First-principles data

At the r²SCAN on r²SCAN+rVV10 geometries level, a free-standing (100) film of 8 cation layers cut from tetragonal (P42/nmc) Hf0.5Zr0.5O2 (indexed on a 3.6 × 3.6 × 5.2 Å cell, Hf and Zr in alternate planes, with 1 × (O replaced by 2 F) on each face per 37 Å² cell) (remark: not checked against measurements; it may have no barrier to the lower form; rough, as the bare film leaves this phase; only metastable) shows a substitution energy per O replaced with 2 F, relative to the clean slab, with HF as reactant and H<sub>2</sub>O as by-product (negative if exothermic) of -2.429 eV.
At the PBEsol on r²SCAN+rVV10 geometries level, a polar o-phase (Pca21) HfO<sub>2</sub> (001) film with 8 layers of metal ions and vacuum on both sides (polar axis [001], substitutions of 2 F for one O, 2 per side per 26 Å², surfaces named by the polarization before relaxation) (remark: not checked against measurements; the film left that phase as it relaxed, and what it became depends on the search; rough, as the bare film leaves this phase) shows a substitution energy per O replaced with 2 F, relative to the clean slab, with HF as reactant and H<sub>2</sub>O as by-product (negative if exothermic) of -2.320 eV.
At the PBEsol on r²SCAN+rVV10 geometries level, a polar o-phase (Pca21) ZrO<sub>2</sub> (010) film with 2 layers of metal ions and vacuum on both sides (top and bottom surfaces each with 2 adsorbed H<sub>2</sub>O per 27 Å² cell, polar direction c) (remark: the same calculation in r2SCAN+rVV10 missed its lab check; rough, as the bare film leaves this phase) shows an energy of adsorption on the initially bare film, per H<sub>2</sub>O (negative when energetically favoured) of -1.171 eV.